Computed values

DFT (PBE) predicts that LuYIr6B2C2 in P-6m2 (remark: doubtful: the cell and its end members may not have kept one structure) has an energy of mixing from LuYIr6B4 and LuYIr6C4 in the P6/mmm structure of -6.115 meV/atom.